Computed values

According to r2SCAN+rVV10, the reaction O-H* + MoO2Cl2 → O-MoO2Cl* + HCl (first ligand exchange) on hydroxylated MgO(111) with 13.1 bridging OH per nm² (cell cross-section 0.91 nm² parallel to the surface) (remark: not checked against measurements) has an adsorption energy before reaction (negative if bound) of -1.26 eV, a reaction energy (from the separated reactants to the separated products) of -1.16 eV, a reaction energy (from the separated reactants to the separated products, at the best site found) of -1.41 eV, a reaction energy (from the separated reactants to the adsorbed products, before desorption) of -1.61 eV and a desorption energy of the gaseous product of 0.46 eV.
According to r2SCAN+rVV10, the etch step (*Si)(*SiH)SiF2 + HF(g) + H2O(g) → (*Si)SiF3 + *SiH2 + H2O(g) (HF breaking the Si-Si chain bond, with H2O as the proton's relay; once the site has reacted with 1 HF) on H-terminated Si(110) (one H per surface Si atom) (computational cell spanning 1.25 nm² in the surface plane) (remark: its k-points omit Γ, so the gap may be too wide) has a calculated gap of the thin slab with its surface states (before the step) of 2.05 eV, a calculated gap of the thin slab with its surface states (at the transition state) of 1.85 eV and a calculated gap of the thin slab with its surface states (after the step, with any gaseous product gone) of 2.01 eV.
According to r2SCAN with semicore states, an O atom (bonded to 1 In and 2 Ga at 1.86 to 2.16 Å) (the higher in coupling of 2 such) in amorphous In-Ga-Zn oxide (In:Ga:Zn = 1:2:1) (defect-free, quenched sample 4) (remark: such values missed their lab check; a learned potential made the glass) has a quadrupole coupling C_Q of ¹⁷O of 5.88 MHz.
According to transition-state theory on rev-vdW-DF2//r2SCAN+rVV10, tricarbonyl(cycloheptatriene)molybdenum adsorbed on pristine Pt(111) (cell footprint 1.07 nm²) (remark: this method missed its lab check on desorption; a lower, reacted state exists; crowded by its periodic images; its electronic state is in doubt; the adsorbed molecule has a nearly broken bond) has a Arrhenius activation energy of molecular desorption (250 °C) of 3.55 eV, a log10 of the rate constant of molecular desorption in s⁻¹ (150 °C) of -20.8, a log10 of the rate constant of molecular desorption in s⁻¹ (250 °C) of -12.7, a log10 of the rate constant of molecular desorption in s⁻¹ (350 °C) of -7.2 and a log10 of the rate constant of molecular desorption in s⁻¹ (450 °C) of -3.3.
At the r2SCAN+rVV10//rev-vdW-DF2 level, the Langmuir–Hinshelwood step MoOCl4* + B* → MoOCl3* + BCl* on the (110) surface of Mo precovered with 23.2 B per nm² (1.12 nm² of surface per periodic cell) (remark: the same calculation in rev-vdW-DF2 missed its lab check on clean surfaces' barriers; the barrier may be too high, as the path starts above the reactants' lowest state; DFT didn't follow the whole path) shows a reverse activation barrier from the separately adsorbed products of 2.89 eV.
At the HSE06 hybrid DFT level, O vacancy with added S near the amorphous Al2O3/amorphous InGaZnO4 interface (z = 0.2 Å into amorphous InGaZnO4, with z = 0 at interface 1) (remark: one site in one model; one charge is only metastable; the glass itself may hold the carrier; includes a wider rearrangement of the stack; this method missed its lab check) shows a transition level above valence band of amorphous InGaZnO4 (+4/+3) of 3.10 eV.
According to r2SCAN meta-GGA, As on P's site in zinc-blende InP (F-43m) (neutral) has an on-site force constant of As (in any direction) of 10.3 eV/Å².
At the RPBE on rescaled rev-vdW-DF2 geometries level, a single W-for-Mo substitution 2.3 Å deep in the Mo/Si-terminated (110) slab of tetragonal MoSi2 (remark: the same calculation in rev-vdW-DF2 missed its lab check on pure metals) shows a substitution energy (W taken from solid W, Mo returned to solid Mo) of 0.47 eV and a segregation energy (from the like site 4.6 Å deep, negative if this site is favored) of 0.02 eV.
According to r2SCAN meta-GGA, Pt on Ga's site in β-Ga2O3 (C2/m) (in its lowest form at each charge) (remark: not checked against measurements) has a relaxation volume (charge -1, Fermi level at the valence band top) of 9.6 Å³, a relaxation volume (charge -1, Fermi level at the conduction band bottom) of 2.3 Å³, a slope of the formation energy with tensile biaxial strain in the (001) plane (charge -1, Fermi level at the valence band top) of -170 meV/% and a slope of the formation energy with tensile strain under uniaxial stress along [100] (charge -1, Fermi level at the valence band top) of 6 meV/%.
At the transition-state theory on r2SCAN+rVV10 level, tetrakis(dimethylamido)hafnium adsorbed on a full inhibitor layer of aniline (bound by aniline + OH* → C6H6N* + H2O; 2.7 per nm²) on amorphous TiO2 with 4.1 OH per nm² (1.46 nm² cell) (remark: not checked against measurements; one patch of a glass that a learned potential made; with estimated vibrations) shows a Arrhenius activation energy of molecular desorption (250 °C) of 2.21 eV, a log10 of the prefactor of molecular desorption in s⁻¹ (250 °C) of 23.6, a log10 of the rate constant of molecular desorption in s⁻¹ (150 °C) of -2.8, a log10 of the rate constant of molecular desorption in s⁻¹ (250 °C) of 2.3 and a log10 of the rate constant of molecular desorption in s⁻¹ (350 °C) of 5.7.
According to ωB97M-V//ωB97X-D3(BJ), gaseous GaMe3(NCMe) (name: (acetonitrile)trimethylgallium) has a C 2p share of the orbital emptied by vertical ionization of 76 %, a Ga 4p share of the orbital emptied by vertical ionization of 10 %, a H 1s share of the orbital emptied by vertical ionization of 7 %, a C 2s share of the orbital emptied by vertical ionization of 5 % and a root-mean-square radius of the orbital emptied by vertical ionization of 1.9 Å.
According to rev-vdW-DF2//r2SCAN+rVV10, the reaction H* + Br* → HBr(g) (recombinative desorption) at the two atoms of one dimer (Si-H and Ge-Br) on otherwise adsorbate-free Si(001)-(2×1) (cell cross-section 2.36 nm² parallel to the surface) (remark: r2SCAN+rVV10 missed its lab check on barriers; a lower path may exist; no saddle was found) has an activation barrier of 2.21 eV.
According to HSE06 on r2SCAN geometries, an O atom (bonded to 2 In and 1 Ga; 3.09 Å from the defect) at an O vacancy holding one H (charge +1; as H on metal; the missing O was bonded to 3 In and 1 Zn; nearest metals Zn at 1.8 Å, In at 2.2 Å, In at 2.3 Å, In at 2.5 Å and Zn at 3.0 Å) in am-InGaZnO4 (remark: such values missed their lab check; a learned potential made the glass) has a quadrupole coupling C_Q of ¹⁷O of 4.90 MHz.
At the r2SCAN+rVV10 level, wurtzite-type AlN with beryllium substituted on 25% and titanium on 25% of the cation sites (fully relaxed, single Al24Be12Ti12N48 SQS) (remark: not checked against measurements) shows a lattice constant a of 3.121 Å and a lattice constant c of 4.779 Å.
According to ωB97M-V/C-PCM//B3LYP-D4, the aqueous reaction Si(OH)3-NH2 + NH2O⁻ (Si–N scission, SiN_x cluster model) (microsolvated by 3 extra waters, 1 mol/L etchant, associative route) (remark: this method missed its lab check) has a Gibbs energy of the reactant complex relative to the separated reactants (25 °C) of -24.5 kJ/mol, a Gibbs energy of the first transition state relative to the separated reactants (Si-O forms, 25 °C) of 17.6 kJ/mol, a Gibbs energy of the first intermediate relative to the separated reactants (adduct, 25 °C) of 5.4 kJ/mol, a Gibbs energy of the second transition state relative to the separated reactants (H transfer, 25 °C) of 16.3 kJ/mol, a Gibbs energy of the second intermediate relative to the separated reactants (adduct, 25 °C) of 0.8 kJ/mol and a Gibbs energy of the third transition state relative to the separated reactants (H transfer, 25 °C) of 5.2 kJ/mol.
At the HSE06-D3(BJ)//r2SCAN+rVV10 level, the reaction O-H* + HfCpCl3 → O-Hf(C5H5)Cl2* + HCl (HfCpCl3 = trichloro(cyclopentadienyl)hafnium) on β-Si3N4(0001) with surface group densities of 6.0 nm⁻² (OH) and 6.0 nm⁻² (NH) (cell footprint 1.50 nm²) (remark: r2SCAN+rVV10 missed its lab check on barriers; the slab has a lower form) shows a transition-state energy (relative to the separated reactants) of -0.18 eV.
At the r2SCAN meta-GGA level, N on O's site next to N on O's site in rutile GeO2 (P42/mnm) (charge +2, atom: Ge with 4 O at 1.72 to 1.97 Å and 1 N at 1.82 Å, 1.8 Å from the defect) shows a Bader charge of Ge (ground state) of 2.47 e and a change in the Bader charge of Ge (from the perfect crystal) of -0.11 e.
According to transition-state theory on rev-vdW-DF2//r2SCAN+rVV10 (no better than guessing on published processes), the initial uptake of MoO2Cl2 after the inhibitor butylphosphonic acid (100 Pa; a layer with a one-molecule gap in each cell wherever it stays) on Mo(110) (bare) vs. AlN(0001) (top Al atoms: 75% NH2, 25% NH3) (partial pressure of the precursor: 10 Pa) (remark: this method missed its lab check on sticking probabilities; first steps on ideal surfaces, not a film's selectivity; the limits are for a further step that takes 1 s or no time; this approach missed its lab check on selectivity) has a lower limit of log10 of the uptake rate on Mo(110) over that on AlN (250 °C) of -10.3 and a upper limit of log10 of the uptake rate on Mo(110) over that on AlN (250 °C) of -7.1.
At the r2SCAN meta-GGA level, P42/nmc-phase HfO2 whose cation sites are 6.25% Nd and whose O sites are 1.56% vacant, the vacancies compensating the dopant (coherent with the (111) plane of the polar phase at -2% biaxial strain, in its own most stable orientation, one SQS supercell (Hf30Nd2O63)) (remark: not checked against measurements; the tetragonal cell is distorted, and is tetragonal only on average) shows a shortest edge of the pseudocubic cell of 5.090 Å, a middle edge of the pseudocubic cell of 5.101 Å and a longest edge of the pseudocubic cell of 5.174 Å.
At the transition-state theory on PBE0-D3(BJ) level, the gas-phase reaction La(NMe2)3 + NH3 → La(NH2)(NMe2)2 + HNMe2 (remark: not checked against measurements; the saddle lies below the separated products; the reactants first form a complex; the barrier from the reactants' complex may be much higher) shows a log10 of the rate per molecule in s⁻¹ under 100 Pa of the co-reactant (300 °C) of 6.3 and a log10 of the rate per molecule in s⁻¹ under 100 Pa of the co-reactant (400 °C) of 5.8.
According to transition-state theory with Eckart tunneling on ωB97M-V//ωB97X-D3(BJ), the homogeneous gas reaction of Co(CO)2(NO) with N2O yielding CoO(CO)2(NO) and N2 by transfer of an oxygen atom (remark: this method missed its lab check on rates; spin-contaminated; a lower saddle may exist; one step's saddle wasn't found in DFT; needs a change of spin, so may be far slower) has a log10 of the rate constant in cm³ molecule⁻¹ s⁻¹ (100 °C, triplet path, high-pressure limit) of -27.5, a log10 of the rate constant in cm³ molecule⁻¹ s⁻¹ (200 °C, triplet path, high-pressure limit) of -24.3, a log10 of the rate constant in cm³ molecule⁻¹ s⁻¹ (300 °C, triplet path, high-pressure limit) of -22.2 and a log10 of the rate constant in cm³ molecule⁻¹ s⁻¹ (400 °C, triplet path, high-pressure limit) of -20.7.
At the DFT (PBEsol) level, a single Mo adatom on Cu(100) with Au in a quarter of its top layer (remark: not checked against measurements; the adatom is metastable, as it's lower once it enters or rearranges the surface; the added element's arrangement is assumed) shows a hopping diffusion barrier in the easiest direction of 0.542 eV.
At the rev-vdW-DF2 level, one chlorine atom incorporated on the aluminum sublattice of Al3Sc at 2.5 Å below the Al/Sc-terminated (111) face (remark: this method missed its lab check on pure metals) shows a substitution energy (Cl taken from gaseous HCl minus ½ H2, Al returned to solid Al) of 1.07 eV and a segregation energy (from the like site 4.9 Å deep, negative if this site is favored) of -0.39 eV.
At the a collision-limit estimate on ωB97M-V//PBE0-D3(BJ) level, the gas-phase reaction ZnCl(OiPr) → ZnCl + OiPr (remark: not checked against measurements; unsure, as CCSD(T) disagrees) shows a log10 of an upper bound on the high-pressure rate constant in s⁻¹ (200 °C) of -20.0, a log10 of an upper bound on the high-pressure rate constant in s⁻¹ (300 °C) of -13.2 and a log10 of an upper bound on the high-pressure rate constant in s⁻¹ (400 °C) of -8.5.